intermediate in the aqueous cleavage of the Si-C bond of SiF3-CH(SiH3)2 (a cluster model of SiC or SiCO) by water, 3 further explicit waters, in pure water, associative path; at this point: adduct / ωB97M-V/SMD//B3LYP-D4 / WBI(Si–C_leaving): 0.69 / IAO atomic charge at the Si centre: 1.87 e / IAO charge q(C) of the leaving atom: -1.28 e
first transition state in the aqueous cleavage of the Si-C bond of Si(OSiH3)(OH)2-CH3 (a cluster model of a low-k organosilicate) by HF2⁻, 3 further explicit waters, etchant at 1 mol/L, associative path; at this point: Si-F forms and H transfer / ωB97M-V/SMD//B3LYP-D4 / WBI(Si–C_leaving): 0.80 / IAO atomic charge at the Si centre: 1.82 e / IAO charge q(C) of the leaving atom: -0.94 e / Wiberg bond order of the Si–F bond being formed: 0.14
intermediate in the aqueous cleavage of the Si-C bond of Si(OH)3-CH2SiH3 (a cluster model of SiC or SiCO) by OH⁻, no further explicit waters, etchant at 1 mol/L, associative path; at this point: adduct / ωB97M-V/SMD//B3LYP-D4 / WBI(Si–C_leaving): 0.69 / IAO atomic charge at the Si centre: 1.79 e / IAO charge q(C) of the leaving atom: -1.13 e
aqueous Si(CH2SiH3)F2-CH2SiH3, before any attack on the bond shown by the dash / ωB97M-V/SMD//B3LYP-D4 / WBI(Si–C_leaving): 0.81 / IAO atomic charge at the Si centre: 1.85 e / IAO charge q(C) of the leaving atom: -1.15 e / HOMO level: -10.735 eV / energy of the lowest unoccupied molecular orbital (which may be diffuse): 0.970 eV